compound; symmetry; system; functional; remark; work function [eV]
Pd₂Te₃ (112̄0); R3̄m; 8.1 Å film; optB88-vdW; -; 4.76
FeIrGa (101̄0); P6̄2m; 4.1 Å film; optPBE-vdW; -; 4.92
CsKPt2O4; Amm2; (010) surface, 7.6 Å film; r2SCAN meta-GGA; -; 3.66
LaGa3; C2/m; (001) surface, 6.9 Å film; DFT (PBEsol); -; 4.04
SrCuMnTe3; P21/m; (010) surface, 8.3 Å film; DFT (PBEsol); -; 4.12
FeCo₃ (112̄0); R3̄m; 7.4 Å film; HSE06 hybrid DFT; -; 4.13
MnPt6Ni5; P2/m; (001) surface, 19.4 Å film; DFT (PBEsol); -; 5.41
LaGa₂Al₄ (100); Cmmm; 8.5 Å film; r2SCAN meta-GGA; -; 4.00
Ti₂NiZn₅ (100); I4/mmm; 5.7 Å film; r2SCAN meta-GGA; -; 4.27
Pt2PdIn4; R-3m; (10-11) surface, 10.8 Å film; DFT-LDA; -; 4.20
Au₅Ag₂Cu (100); I4/mmm; 6.0 Å film; DFT (PBEsol); -; 4.93
cobalt tellurite (001); Pnma; 5.3 Å film; DFT (PBEsol); "not the ground state; doubtful"; 3.57